First-principles data

gaseous La(NCO)3⁻, doublet, anion of: tris(isocyanato)lanthanum | ωB97X-D3(BJ) | La(center)–N(ligand) distance 2.390 Å | N-La-N bond angle 114 °